LiBiI4 [Imma, orthorhombic], +1% equibiaxial strain in (001)
functional: r²SCAN
volume: 40 Å³ per atom

Al4PAs3 [Cm], on the lattice of Ga4PAs3
functional: PBE
mean distance to the nearest neighbour: 2.439 Å
mean distance from the Al site to its 4 nearest neighbours: 2.463 Å

TiSTe, freestanding sheet, uniaxial strain of +3% parallel to the shortest primitive vector
functional: r²SCAN+SOC
remark: doubtful
density of states within about 0.2 eV of the Fermi level: 0.239 states/eV per atom

Ce2Ru3Pt3B4 [P6/mmm, hexagonal]
functional: PBEsol
energy of formation: -0.5 eV per atom